Computed values

* CoMnTaTi (P4mm): DFT (r2SCAN) average volume per atom 13.7 Å3/atom
* AlW (P4/nmm): DFT (r2SCAN) volume-specific absorption cross-section σ_abs/V of a small sphere in H₂O (400–700 nm) 5.3 μm²/μm³, volume-specific absorption cross-section σ_abs/V of a small sphere in H₂O (700–1350 nm) 5.1 μm²/μm³
* MoZrHf (I4mm): DFT (r2SCAN) L* (CIELAB colour) 75, redness (a*) 0.00, CIELAB yellow-blue coordinate b* -3, metric chroma C*ab 3
* GaAu6Ge (P-1): DFT (r2SCAN) plasma frequency 6.10 eV, Fermi-surface rms average of vF 9.95 ×10⁵ m/s, ρ·λ 13.6 ×10⁻¹⁶ Ω m², minimum plasma frequency 5.94 eV, maximum plasma frequency 6.32 eV, resistivity–mean free path product along the best axis 12.5 ×10⁻¹⁶ Ω m²
* FeMn3Ge2 (Ibam): DFT (r2SCAN) average volume per atom 14.6 Å3/atom
* SnBa4P4 (P42/nmc): hybrid DFT (HSE06) calculated smallest direct gap 1.06 eV, bandgap calculated with spin–orbit coupling (SOC) 1.05 eV, calculated direct band gap with SOC 1.05 eV
* Au12Cu5Sr2 (R-3m): DFT (r2SCAN) L* (CIELAB colour) 82, redness (a*) 4, CIELAB yellow-blue coordinate b* 12, metric chroma C*ab 13
* OsFeBaP2 (I-4m2): hybrid DFT (HSE06) calculated Eg 0.00 eV
* Zn2CeRbBr8 (R-3): r²SCAN+U net spin moment 0.08 Bohr magnetons per atom
* SnAcCaN3 (Pmmn): DFT (r2SCAN) energy above the ground-state hull 20 meV atom⁻¹, crystal binding energy relative to isolated atoms 4.69 eV atom⁻¹, D_calc 7.13 g/cm^3, DFT+SOC formation energy -0.810 eV atom⁻¹
* BaRhZn2Ge (P4/mmm): DFT (r2SCAN) reflectance at 450 nm 47 %, reflectance at 550 nm 43 %, reflectance at 633 nm 42 %, reflectance at 650 nm 42 %
* AcMoB2O6 (R-3): r²SCAN+U average volume per atom 12.4 Å3/atom
* Zn7CuBa2 (P-4m2): DFT (r2SCAN) volume-specific absorption cross-section σ_abs/V of a small sphere in H₂O (400–700 nm) 22 μm²/μm³, volume-specific absorption cross-section σ_abs/V of a small sphere in H₂O (700–1350 nm) 4.2 μm²/μm³
* Sn4AgRu (I4/mcm): DFT (r2SCAN) per-atom electron population of the occupied Sn(5p) states 2.5, DOS-weighted average of E − EF over occupied Sn 5p states -3.49 eV
* Ca2Pd4InGe3 (P-4m2): DFT (r2SCAN) elastic constant C11 123 GPa, elastic constant C12 62.9 GPa, elastic constant C13 92.6 GPa, elastic constant C33 139 GPa, elastic constant C44 31.3 GPa, elastic constant C66 25.7 GPa
* dipotassium trithionate (Pnma): DFT (r2SCAN) modulus of rigidity 8.7 GPa, Young modulus 22.5 GPa, Poisson's ratio 0.30, D_calc 2.33 g/cm^3, B 17.7 GPa, universal anisotropy index (5G_V/GR + KV/KR − 6) 0.56; vs experiment: density = 2.32 g/cm³ (K5_1 type)